DFT results

compound  functional  first reactant's reacting Ge–H bond length [angstrom]  MBO(Ge–H) for the reacting bond in the first reactant  Hirshfeld charge of Ge in the first reactant [e]  reacting Si-I bond distance in reactant 2 [angstrom]  Mayer bond order (MBO) of the reactive Si–I bond in the second reactant  Hirshfeld charge on Si in the second reactant [e]
ligand-exchange pathway from GeH₄ + SiH₂I₂ to GeH₃I + SiH₃I in the gas phase  ωB97X-D3(BJ)  1.53  0.96  0.24  2.41  1.18  0.24